DFT results

When mobile holes (h⁺) in sodium hexafluoroarsenate [#225] is calculated with HSE06 + spin-orbit coupling (remark: The holes are so heavy that they may hop rather than move in bands, which the calculation assumes), the 600 K Seebeck coefficient when doped to 1e+18 carriers per cubic centimeter is 893 μV/K, the 600 K Seebeck coefficient when doped to 1e+19 carriers per cubic centimeter is 695 μV/K, the 600 K Seebeck coefficient when doped to 1e+20 carriers per cubic centimeter is 496 μV/K and the 600 K Seebeck coefficient when doped to 1e+21 carriers per cubic centimeter is 297 μV/K. We ran r2SCAN + spin-orbit coupling on electrons in the conduction band of Ba₃Al₃P₅ [#167] and found that its 600 K Seebeck coefficient when doped to 1e+18 carriers per cubic centimeter is -676 μV/K, its 600 K Seebeck coefficient when doped to 1e+19 carriers per cubic centimeter is -478 μV/K, its 600 K Seebeck coefficient when doped to 1e+20 carriers per cubic centimeter is -280 μV/K and its 600 K Seebeck coefficient when doped to 1e+21 carriers per cubic centimeter is -91 μV/K. We ran HSE06 + spin-orbit coupling on electrons in the conduction band of Li₂ZnSn [#225] and found that its 600 K Seebeck coefficient when doped to 1e+18 carriers per cubic centimeter is 3 μV/K, its 600 K Seebeck coefficient when doped to 1e+19 carriers per cubic centimeter is 3 μV/K, its 600 K Seebeck coefficient when doped to 1e+20 carriers per cubic centimeter is 3 μV/K and its 600 K Seebeck coefficient when doped to 1e+21 carriers per cubic centimeter is 3 μV/K. When mobile holes (h⁺) in calcium tellurate [#60] is calculated with HSE06 + spin-orbit coupling, the 600 K Seebeck coefficient when doped to 1e+18 carriers per cubic centimeter is 801 μV/K, the 600 K Seebeck coefficient when doped to 1e+19 carriers per cubic centimeter is 602 μV/K, the 600 K Seebeck coefficient when doped to 1e+20 carriers per cubic centimeter is 405 μV/K and the 600 K Seebeck coefficient when doped to 1e+21 carriers per cubic centimeter is 214 μV/K. When mobile holes (h⁺) in L12 TaIr₃ [#221] is calculated with r2SCAN + spin-orbit coupling (remark: The undoped crystal's own electrons and holes change the coefficient by 10 μV/K or more up to 10²¹ per cm³ at 300 K, up to 10²¹ at 600 K and up to 10²¹ at 900 K, and the second set's often at heavier doping and lower temperature too. Those values, of which some even have their sign reversed, hang on the overlap, and on giving electrons and holes the same relaxation time), the 600 K Seebeck coefficient when doped to 1e+18 carriers per cubic centimeter is -2 μV/K, the 600 K Seebeck coefficient when doped to 1e+19 carriers per cubic centimeter is -2 μV/K, the 600 K Seebeck coefficient when doped to 1e+20 carriers per cubic centimeter is -2 μV/K and the 600 K Seebeck coefficient when doped to 1e+21 carriers per cubic centimeter is -2 μV/K. When electrons in chalcopyrite MgSnAs2 [I-42d] is calculated with r2SCAN + spin-orbit coupling, the 600 K Seebeck coefficient when doped to 1e+18 carriers per cubic centimeter is -294 μV/K, the 600 K Seebeck coefficient when doped to 1e+19 carriers per cubic centimeter is -128 μV/K and the 600 K Seebeck coefficient when doped to 1e+20 carriers per cubic centimeter is -81 μV/K. We ran r2SCAN + spin-orbit coupling on electrons in the conduction band of monobasic lead sulfate [#12] and found that its 600 K Seebeck coefficient when doped to 1e+18 carriers per cubic centimeter is -554 μV/K, its 600 K Seebeck coefficient when doped to 1e+19 carriers per cubic centimeter is -357 μV/K, its 600 K Seebeck coefficient when doped to 1e+20 carriers per cubic centimeter is -172 μV/K and its 600 K Seebeck coefficient when doped to 1e+21 carriers per cubic centimeter is -48 μV/K. When electrons in the conduction band of Sr₃AlHO₄ [#140] is calculated with r2SCAN + spin-orbit coupling, the 600 K Seebeck coefficient when doped to 1e+18 carriers per cubic centimeter is -734 μV/K, the 600 K Seebeck coefficient when doped to 1e+19 carriers per cubic centimeter is -536 μV/K, the 600 K Seebeck coefficient when doped to 1e+20 carriers per cubic centimeter is -341 μV/K and the 600 K Seebeck coefficient when doped to 1e+21 carriers per cubic centimeter is -160 μV/K. When electrons in the conduction band of Y₂Ag₂Te₃Se [#8] is calculated with HSE06 + spin-orbit coupling, the 600 K Seebeck coefficient when doped to 1e+18 carriers per cubic centimeter is -578 μV/K, the 600 K Seebeck coefficient when doped to 1e+19 carriers per cubic centimeter is -380 μV/K, the 600 K Seebeck coefficient when doped to 1e+20 carriers per cubic centimeter is -188 μV/K and the 600 K Seebeck coefficient when doped to 1e+21 carriers per cubic centimeter is -77 μV/K. When mobile holes (h⁺) in Na₂H₄Te₂O₇ [#2] is calculated with HSE06 + spin-orbit coupling, the 600 K Seebeck coefficient when doped to 1e+18 carriers per cubic centimeter is 762 μV/K, the 600 K Seebeck coefficient when doped to 1e+19 carriers per cubic centimeter is 564 μV/K, the 600 K Seebeck coefficient when doped to 1e+20 carriers per cubic centimeter is 365 μV/K and the 600 K Seebeck coefficient when doped to 1e+21 carriers per cubic centimeter is 166 μV/K. We ran HSE06 + spin-orbit coupling on electrons in the conduction band of Ag₂AlBS₄ [#82] and found that its 600 K Seebeck coefficient when doped to 1e+18 carriers per cubic centimeter is -443 μV/K, its 600 K Seebeck coefficient when doped to 1e+19 carriers per cubic centimeter is -256 μV/K and its 600 K Seebeck coefficient when doped to 1e+20 carriers per cubic centimeter is -121 μV/K. When mobile holes (h⁺) in C₁₂H₁₆Br₂N₂Na₂O₇S₂ [#5] is calculated with r2SCAN + spin-orbit coupling (remark: The holes are so heavy that they may hop rather than move in bands, which the calculation assumes), the 600 K Seebeck coefficient when doped to 1e+18 carriers per cubic centimeter is 782 μV/K, the 600 K Seebeck coefficient when doped to 1e+19 carriers per cubic centimeter is 583 μV/K, the 600 K Seebeck coefficient when doped to 1e+20 carriers per cubic centimeter is 384 μV/K and the 600 K Seebeck coefficient when doped to 1e+21 carriers per cubic centimeter is 176 μV/K. We ran HSE06 + spin-orbit coupling on electrons in the conduction band of Sr₄P₂Te [#227] and found that its 600 K Seebeck coefficient when doped to 1e+18 carriers per cubic centimeter is -478 μV/K, its 600 K Seebeck coefficient when doped to 1e+19 carriers per cubic centimeter is -284 μV/K and its 600 K Seebeck coefficient when doped to 1e+20 carriers per cubic centimeter is -118 μV/K. We ran r2SCAN + spin-orbit coupling on mobile holes (h⁺) in LiMgVO₄ [#63] and found that its 600 K Seebeck coefficient when doped to 1e+18 carriers per cubic centimeter is 728 μV/K, its 600 K Seebeck coefficient when doped to 1e+19 carriers per cubic centimeter is 530 μV/K, its 600 K Seebeck coefficient when doped to 1e+20 carriers per cubic centimeter is 336 μV/K and its 600 K Seebeck coefficient when doped to 1e+21 carriers per cubic centimeter is 167 μV/K. When electrons in Li2BaSi [Pmmn] is calculated with HSE06 + spin-orbit coupling, the 600 K Seebeck coefficient when doped to 1e+18 carriers per cubic centimeter is 20 μV/K, the 600 K Seebeck coefficient when doped to 1e+19 carriers per cubic centimeter is 15 μV/K, the 600 K Seebeck coefficient when doped to 1e+20 carriers per cubic centimeter is -33 μV/K and the 600 K Seebeck coefficient when doped to 1e+21 carriers per cubic centimeter is -38 μV/K. When electrons in tetragonal scheelite BiVO4 [I41/a] is calculated with HSE06 + spin-orbit coupling, the 600 K Seebeck coefficient when doped to 1e+18 carriers per cubic centimeter is -752 μV/K, the 600 K Seebeck coefficient when doped to 1e+19 carriers per cubic centimeter is -554 μV/K, the 600 K Seebeck coefficient when doped to 1e+20 carriers per cubic centimeter is -356 μV/K and the 600 K Seebeck coefficient when doped to 1e+21 carriers per cubic centimeter is -162 μV/K.